DFT results

## Zn₄PbS₅ [I4̄m2, #119]
DFT-r2SCAN results
CBM effective mass: 0.97 m₀

## SrCaSnPbTe4 [P2/m]
DFT-HSE06 results
CBM effective mass: 0.21 m₀

## C₁₆H₁₀HgN₄S₄ [C2, #5], (001) in-plane biaxial strain of -2.4%
r2SCAN+D3(BJ) results
CBM effective mass: 0.67 m₀

## MoWO₆ [R3m, #160], (0001) biaxial strain, ε_∥ = -1.5%, ε_⊥ = 0
vdW-DF-C09 results
CBM effective mass: 0.74 m₀

## AlAgO₂ [P6₃/mmc, #194]
DFT-PBEsol results
CBM effective mass: 0.50 m₀

## rhombohedral NbKO₃ [R3m, #160], (112̄0) in-plane biaxial strain of -4.5%
DFT (LDA) results
CBM effective mass: 0.40 m₀

## InSc₃N₄ [C2/c, #15], (001) in-plane biaxial strain of +3%
DFT-PBEsol results
CBM effective mass: 0.41 m₀

## wolframite-type WMgO₄, ε_[010] = -1%, uniaxial
DFT-HSE06 results
CBM effective mass: 2.40 m₀

## Sn₂Ir₂SeS [Pc, #7], (010) biaxial strain, ε_∥ = +2.4%, ε_⊥ = 0
r2SCAN+rVV10+SOC results
CBM effective mass: 1.76 m₀

## PtSnZrS₆ [P3̄1c, #163]
r2SCAN+rVV10 results
CBM effective mass: 2.26 m₀

## corundum-type In₂S₃, ε_[112̄0] = -1%, uniaxial
DFT-PBEsol results
CBM effective mass: 0.07 m₀

## zircon-type VLuO₄, ε_[110] = -0.5%, uniaxial
DFT-r2SCAN results
CBM effective mass: 1.18 m₀